Computed values

| Compound | Space group | System | Functional | Remark | Result |
|---|---|---|---|---|---|
| trigonal Au2In2Sb | P-3m1, trigonal | -2% equibiaxial strain in (0001) | vdW-DF3-opt1 | doubtful | density of electronic states g(E) within roughly 0.2 eV on either side of the Fermi level 0.370 states/eV per atom |
| tetragonal Pd6Si | P4/mmm, tetragonal | pressurized to 4 GPa | LDA | - | density of electronic states g(E) within roughly 0.2 eV on either side of the Fermi level 0.585 states/eV per atom |
| Ni3Sn | Fm-3m | at 4 GPa | HSE | - | density of electronic states g(E) within roughly 0.2 eV on either side of the Fermi level 0.421 states/eV per atom; Fermi-surface average of vF 7.847 10⁵ m/s |
| Bi2RuFeO6 | P4/mmm | at 5 GPa | GGA-PBEsol | - | density of electronic states g(E) within roughly 0.2 eV on either side of the Fermi level 0.467 states/eV per atom; spin polarisation near the Fermi level -46.41 %; largest on-site spin moment 3.270 μ_B |
| tetragonal Sc6In2CN | P4/mmm, tetragonal | +2.25% shear deformation between [110] and [001] | r²SCAN | - | density of electronic states g(E) within roughly 0.2 eV on either side of the Fermi level 0.370 states/eV per atom; energy relative to the unstrained structure 2.582 meV per atom; shearing stress (τ) 2.006 GPa |
| monoclinic Sc5Co | C2/m, monoclinic | - | GAM | - | density of electronic states g(E) within roughly 0.2 eV on either side of the Fermi level 1.344 states/eV per atom |
| Ti4CrN4 | I4/m | +1.2% biaxial strain in the (001) plane | HSE | - | density of electronic states g(E) within roughly 0.2 eV on either side of the Fermi level 0.331 states/eV per atom; spin polarisation near the Fermi level -0.98 %; largest on-site spin moment 2.786 μ_B |
| tetragonal Y5OSe4 | I4/m, tetragonal | - | HSE | - | density of electronic states g(E) within roughly 0.2 eV on either side of the Fermi level 0.458 states/eV per atom |
| WAl4 | I4/m | - | r²SCAN+D3(BJ)-ATM+SOC | - | density of electronic states g(E) within roughly 0.2 eV on either side of the Fermi level 0.461 states/eV per atom |
| orthorhombic C2Si3 | Imma, orthorhombic | - | GFN1-xTB (tight binding) | - | density of electronic states g(E) within roughly 0.2 eV on either side of the Fermi level 0.211 states/eV per atom |
| monoclinic TaNb2MoC4 | Cm, monoclinic | +3.6% shear deformation between [100] and [010] | r²SCAN | - | density of electronic states g(E) within roughly 0.2 eV on either side of the Fermi level 0.265 states/eV per atom; energy relative to the unstrained structure 10.91 meV per atom; shearing stress (τ) 8.809 GPa |
| Mn3Fe2Co2 | R3m | +1% biaxial strain in the (0001) plane, other dimensions held | GGA-PBEsol | - | density of electronic states g(E) within roughly 0.2 eV on either side of the Fermi level 1.521 states/eV per atom; energy relative to the unstrained structure 4.730 meV per atom; direction-averaged in-plane stress σip (positive for tension) 7.296 GPa |
| trigonal TiAgAl3 | P3m1, trigonal | pressurized to 10 GPa | LAK | - | density of electronic states g(E) within roughly 0.2 eV on either side of the Fermi level 0.525 states/eV per atom |
| orthorhombic TaW3 | Immm, orthorhombic | +3% equibiaxial strain in (100) | LDA | - | density of electronic states g(E) within roughly 0.2 eV on either side of the Fermi level 0.424 states/eV per atom; Fermi-surface average of vF 7.186 10⁵ m/s |
| ZnPd2In | Fm-3m | - | M06-SX | - | density of electronic states g(E) within roughly 0.2 eV on either side of the Fermi level 0.270 states/eV per atom; Fermi-surface average of vF 13.29 10⁵ m/s |
| cubic NbRu7 | Fm-3m, cubic | - | LDA | doubtful | density of electronic states g(E) within roughly 0.2 eV on either side of the Fermi level 0.951 states/eV per atom |
| hexagonal Fe6BP2 | P-62m, hexagonal | in the ferromagnetic phase | GGA-PBEsol | - | density of electronic states g(E) within roughly 0.2 eV on either side of the Fermi level 0.724 states/eV per atom; spin polarisation near the Fermi level -68.83 %; largest on-site spin moment 2.119 μ_B |
| CoCr2Se4 | C2/m | - | PBEsol+SOC | - | density of electronic states g(E) within roughly 0.2 eV on either side of the Fermi level 0.512 states/eV per atom; largest on-site spin moment 2.865 μ_B; maximum absolute site-resolved orbital moment m_orb 0.074 μ_B |
| Si3Sb4 | P-43m | - | GGA-PBEsol | - | density of electronic states g(E) within roughly 0.2 eV on either side of the Fermi level 0.177 states/eV per atom; Voigt–Reuss–Hill shear modulus 23.76 GPa; polycrystalline Young's modulus (Hill) 61.31 GPa; c11 75.03 GPa; c12 35.56 GPa; c44 26.89 GPa |
| orthorhombic CaIrPb2 | Cmcm, orthorhombic | +1% equibiaxial strain in (001) | r²SCAN | - | density of electronic states g(E) within roughly 0.2 eV on either side of the Fermi level 0.480 states/eV per atom; energy relative to the unstrained structure 1.013 meV per atom; direction-averaged in-plane stress σip (positive for tension) 0.703 GPa |
| trigonal PtCu3Al6 | P3m1, trigonal | (0001) plane strained biaxially by +2.4%, remaining dimensions unchanged | GGA-PBEsol | - | density of electronic states g(E) within roughly 0.2 eV on either side of the Fermi level 0.288 states/eV per atom; energy relative to the unstrained structure 14.34 meV per atom; direction-averaged in-plane stress σip (positive for tension) 6.016 GPa |
| monoclinic Ba2Au2Zn | C2/m, monoclinic | -0.8% equibiaxial strain in (001) | r²SCAN | - | density of electronic states g(E) within roughly 0.2 eV on either side of the Fermi level 0.642 states/eV per atom; energy relative to the unstrained structure 0.435 meV per atom; direction-averaged in-plane stress σip (positive for tension) -0.295 GPa |
| cubic Zn4C | Pm-3m, cubic | - | vdW-DF2 | - | density of electronic states g(E) within roughly 0.2 eV on either side of the Fermi level 0.404 states/eV per atom; c11 18.58 GPa; c12 56.60 GPa; c44 13.03 GPa |
| SnSe2 | P63/mmc | - | HSE | doubtful | density of electronic states g(E) within roughly 0.2 eV on either side of the Fermi level 0.253 states/eV per atom |